Simulation summary

Formula & Space group & Method & Average Bader volume of Ge [Å^3] & Average Bader volume of B [Å^3] & Average Bader volume of F [Å^3] \\
\hline
Ge(BF4)2 & No. 5 & r2SCAN+rVV10 & 16.0 & 1.0 & 13.6 \\